Calculated properties

With EAM (force field), we obtain for Ag₅Cu₃ (No. 123) (under uniaxial strain of +0.75% in the [110] direction) a strain energy of 0.128 meV per atom and a uniaxial stress (tension positive) of 0.370 GPa.